{"formula": "hexagonal La2O3", "case": "Pd substituting for La (Pd_La)", "xc": "r²SCAN", "remark": "this charge state isn't settled", "distance from the Pd atom to its nearest neighbour, O (charge +3) [Å]": 1.93, "displacement of the Pd atom from the lattice site (charge +3) [Å]": 0.67}
{"formula": "t-HfO2", "case": "Pd substituting for Hf (Pd_Hf)", "xc": "r²SCAN", "remark": "this charge state isn't settled", "distance from the Pd atom to its nearest neighbour, O (charge +4) [Å]": 1.94, "displacement of the Pd atom from the lattice site (charge +4) [Å]": 0.34, "distance from the Pd atom to its nearest neighbour, O (charge +3) [Å]": 1.94, "displacement of the Pd atom from the lattice site (charge +3) [Å]": 0.29, "distance from the Pd atom to its nearest neighbour, O (charge -1) [Å]": 1.97, "displacement of the Pd atom from the lattice site (charge -1) [Å]": 0.32}